Calculated properties

HSE06 hybrid DFT predicts that tetragonal Au2In2SnSb (space group P-4m2, no. 115) has a mean density of states in a window of roughly ±0.4 eV centred on EF of 0.349 states/eV per atom.

HSE06 hybrid DFT gives V_H^× in monoclinic KPO2H2 (space group C2/c, no. 15) (24-atom cell) a calculated max. energy gap near EF of 2.849 eV, a calculated HOMO-LUMO energy gap ΔEHL of 2.849 eV and a total magnetic moment per cell of 1 μ_B.

PBE0 predicts that Si_B (site 1 of 2) in monoclinic BS2 (space group P21/c, no. 14) (1 in 16) has a calculated max. energy gap near EF of 1.868 eV, a calculated HOMO-LUMO energy gap ΔEHL of 1.642 eV, a total magnetic moment per cell of 1 μ_B and a largest atomic spin magnetic moment of 0.147 μ_B.

evGW@r²SCAN predicts that V_Br^× in orthorhombic CsI2Br (space group Pnma, no. 62) (32-atom cell) has a calculated max. energy gap near EF of 3.275 eV and a calculated HOMO-LUMO energy gap ΔEHL of 3.275 eV.

DFT (PBEsol) predicts that Tl2CrF6 (space group P-3m1) has a K0 of 29 GPa.

MS-B86bl predicts that Ti_Cr in cubic WCr2 (space group Fd-3m, no. 227) (1 in 16) has a mean density of states in a window of roughly ±0.4 eV centred on EF of 1.149 states/eV per atom.

DFT (PBEsol) predicts that N_O in orthorhombic Hf2O (space group Pnnm, no. 58) (1 in 8) has a substitution energy E_sub of 1.4 eV.

HSE06 hybrid DFT gives hexagonal HfPdSb (space group P-62m, no. 189) (remark: doubtful: it includes the strain energy of another functional's geometry) a formation energy per atom of -0.7 eV atom⁻¹.

HSE06 hybrid DFT predicts that Na substituting for Sc in AlB2-type ScB2 (space group P6/mmm) (1 in 8) has a mean density of states in a window of roughly ±0.4 eV centred on EF of 0.162 states/eV per atom.

DFT-LDA predicts that Br substituting for Te (site 1 of 2) in Y6GeTe3Se2 (space group C2/m) (1 in 9) has a mean density of states in a window of roughly ±0.4 eV centred on EF of 0.426 states/eV per atom.

HSE06 hybrid DFT predicts that orthorhombic Hf2TaNbGe2 (space group Immm, no. 71) has a mean density of states in a window of roughly ±0.2 eV centred on EF of 0.339 states/eV per atom.

HISS gives In2Te5 (space group C2/m) a calculated minimum direct band gap of 1.899 eV and a hole effective mass (harmonic mean over directions) of 0.313 m0.

DFT-LDA gives the (001) orthorhombic La3Bi2Te surface (space group Immm, no. 71) (13.8 Å film) a mean density of states in a window of roughly ±0.2 eV centred on EF of 0.567 states/eV per atom.

HSE06 hybrid DFT predicts that Zr_Ti in tetragonal Pb2TiNbO6 (space group P4/mmm, no. 123) (1 in 4) has a substitution energy E_sub of -0.4 eV.

HSE06+D3(BJ) predicts that trigonal In3Ga5TeSe7 (space group P3m1, no. 156) has a calculated max. energy gap near EF of 0.487 eV and a calculated HOMO-LUMO energy gap ΔEHL of 0.487 eV.

r2SCAN meta-GGA predicts that Zn_Mg^× in trigonal MgAu2ZnAl (space group P3m1, no. 156) (30-atom cell) has a mean radial shift ⟨Δr⟩ of the defect's first neighbours (negative if inward) of -0.005 Å and a largest displacement magnitude among host-lattice atoms of 0.081 Å.

r2SCAN meta-GGA predicts that V_B^× in orthorhombic ScCuB (space group Cmcm, no. 63) (30-atom cell, from the pure elements) has an E_f of 2.6 eV.

WC gives Ag2GeS2Te (space group Cmc21) an effective mass of electrons of 0.09 m0.

r2SCAN meta-GGA gives Ta substituting for Zr in ZrF4 (space group I41/amd) (1 in 8) a total magnetic moment per cell of 1 μ_B and a largest atomic spin magnetic moment of 0.564 μ_B.

r²SCAN+SOC gives BaIrAl2In2 (space group Pmc21) (remark: doubtful: it includes the strain energy of another functional's geometry) a formation energy per atom of -0.5 eV atom⁻¹.

HSE06 hybrid DFT gives the (11-20) rhombohedral MgTi2C surface (space group R-3m, no. 166) (7.7 Å film) a mean density of states in a window of roughly ±0.2 eV centred on EF of 0.653 states/eV per atom.

r2SCAN meta-GGA predicts that B_i^× in tetragonal MnIr3 (space group I4/mmm, no. 139) (32-atom cell) has a mean density of states in a window of roughly ±0.4 eV centred on EF of 0.799 states/eV per atom, an electron spin polarization in an energy window around EF of -1.62 %, a total magnetic moment per cell of 1.239 μ_B and a largest atomic spin magnetic moment of 3.509 μ_B.

r2SCAN meta-GGA gives Sr substituting for Ba in Ba2LaTaO6 (space group C2/m) (1 in 8) a unit-cell parameter a of 10.49 Å, a lattice parameter b of 6.081 Å, a unit cell dimension c of 6.152 Å, a mean dopant–neighbour distance over the 5 closest atoms of 2.643 Å and an atomic volume change ΔΩ/Ω0 of -0.755 %.

PBE0 gives Sr_Zr (8-fold site) in tetragonal Zr3GeO8 (space group I-42m, no. 121) (1 in 6) a calculated max. energy gap near EF of 3.854 eV, a calculated HOMO-LUMO energy gap ΔEHL of 1.859 eV, a total magnetic moment per cell of 2 μ_B and a largest atomic spin magnetic moment of 0.453 μ_B.

DFT (PBEsol) gives rhombohedral ScCu3Ag2 (space group R3m, no. 160) (remark: doubtful: the cell and its end members may not have kept one structure) a mixing energy relative to ScCu5 and ScAg5 in the F-43m structure of -27.24 meV/atom.

DFT (PBEsol) gives Sr_La in hexagonal LaIr2Al3 (space group P6/mmm, no. 191) (1 in 6) a substitution energy E_sub of 1.0 eV.

HSE06 hybrid DFT predicts that the (010) surface of K2PbSSe (space group P21/m) (4.3 Å film) has an E_surf of 0.2 J/m².

r2SCAN meta-GGA predicts that the (001) triclinic Ir3Co4 surface (space group P-1, no. 2) (11.6 Å film) has a net magnetic moment μ of 1.4 μB per atom.

HSE06 hybrid DFT predicts that Na_Pb (next to 3 Se and 3 Te) in rhombohedral Pb4SSe2Te (space group R3m, no. 160) (1 in 16) has a calculated max. energy gap near EF of 0.745 eV and a calculated HOMO-LUMO energy gap ΔEHL of 0.000 eV.

SevenNet-0 (machine-learned potential) gives tetragonal Ba7GaBi2O2 (space group I4/mmm, no. 139) a K0 of 33 GPa.

PET-OMAD-S (machine-learned potential) predicts that monoclinic Sr4AsPClBr (space group P2/m, no. 10) has a transverse acoustic velocity vT in polycrystalline form of 2.206 km s⁻¹ and a ΘD (elastic) of 233.2 K.

r²SCAN+D3(BJ) gives trigonal In7FeSe8 (space group P3m1, no. 156) (close pair) (remark: doubtful: the run may have ended in a false, metastable or unconverged electronic or spin state) a defect pairing energy (negative when pairing is favourable) of 0.069 eV.